First-principles data

Task: estimate the GGA-PBEsol result for CdZn$_{4}$SeTe$_{4}$ [R3m, No. 160] (-1.2% isotropic strain within the (10$\bar{1}$0) plane) (remark: without LO-TO splitting).
Answer: top optical phonon 224 cm⁻¹

Q: What does HSE06 hybrid DFT give for SrCu$_{4}$P$_{2}$ [R$\bar{3}$m, No. 166] (remark: without LO-TO splitting)?
A: The top optical phonon is 293 cm⁻¹.

Q: What does GGA-PBEsol give for Ga$_{2}$BNP$_{2}$ [Cm, No. 8] (remark: without LO-TO splitting)?
A: The top optical phonon is 905 cm⁻¹.

Task: estimate the r2SCAN meta-GGA result for HgSiS [Pmn2$_{1}$, No. 31] (remark: without LO-TO splitting).
Answer: top optical phonon 384 cm⁻¹